Calculated properties

formula	symmetry	case	method	substitution energy [eV]
copper zinc silicon selenide (Cu2ZnSiSe4)	Pmn21	Nb on the Si site, 1/4 substitution	DFT (r2SCAN)	-0.1
YTaN2	R-3m	La substituting for Y, 1 in 7	hybrid DFT (HSE06)	1.3